DFT results

Calculations on Lu₂GeO₅ (space group No. 14) with r2SCAN yield an energy spacing of the two uppermost valence bands of 0.00 eV.

With r2SCAN, we obtain for cesium technetium hydride (Cs₂TcH₉) (space group No. 189) a distance between the nearest technetium and hydrogen atoms of 1.66 angstrom and a distance between the nearest cesium and hydrogen atoms of 2.99 angstrom.

Calculations on Sc6Ir5Cu (space group Cmmm) with r2SCAN yield a colour parameter L* of 76, a color coordinate a* of 3, a b* value of 20 and a CIE 1976 a,b chroma of 21.

With r2SCAN, we obtain for YPd9Ga2 (space group P4/mmm) an optical absorption per unit volume of a small spherical particle in water between 400 and 700 nm of 14 μm²/μm³ and an optical absorption per unit volume of a small spherical particle in water between 700 and 1350 nm of 4.4 μm²/μm³.

Calculations on the Y-Sc-Ni compound Y₃ScNi₈ (space group No. 160) with r2SCAN yield an Y 4d PDOS per atom integrated over occupied states of 2.4, an Y 4d-band center vs. EF (occupied states) of -2.62 eV, a Sc 3d PDOS per atom integrated over occupied states of 1.9, a Sc 3d-band center vs. EF (occupied states) of -2.26 eV, a Ni 3d PDOS per atom integrated over occupied states of 8.9 and a Ni 3d-band center vs. EF (occupied states) of -1.97 eV.

Calculations on caesium selenite (space group No. 164) with r2SCAN yield a distance between the nearest selenium and oxygen atoms of 1.70 angstrom and a distance between the nearest cesium and oxygen atoms of 2.92 angstrom.

Calculations on NaRuCl5 (space group C2/c) with r2SCAN+rVV10 yield a formation enthalpy of -1.14 eV per atom.

With r2SCAN+rVV10, we obtain for cesium copper rhodium bromide (CsCuRhBr₆) (space group No. 5) an electron band mass of 9.40 m₀.